Calculated properties

cubic perovskite cesium manganese fluoride | r2SCAN | formation energy per atom: -3.0 eV atom⁻¹
Na₅MgSiAs (space group P3̄m1, #164) | PBE | formation energy per atom: -0.2 eV atom⁻¹
HIO (space group Pnma, #62) | r²SCAN+D4 | formation energy per atom: -0.5 eV atom⁻¹
Ta₄Co₇Si₆ (tantalum cobalt silicide) (space group Im3̄m, #229) | PBE | formation energy per atom: -0.5 eV atom⁻¹